With r2SCAN, we obtain for HfRh4Zn2Ge (space group P4/mmm, no. 123) an orbital-resolved DOS at EF for Hf 5d (eV⁻¹ per Hf atom) of 0.15, an orbital-resolved DOS at EF for Rh 4d (eV⁻¹ per Rh atom) of 0.21, an orbital-resolved DOS at EF for Zn 3d (eV⁻¹ per Zn atom) of 0.004, an orbital-resolved DOS at EF for Ge 4s (eV⁻¹ per Ge atom) of 0.065 and an orbital-resolved DOS at EF for Ge 4p (eV⁻¹ per Ge atom) of 0.15.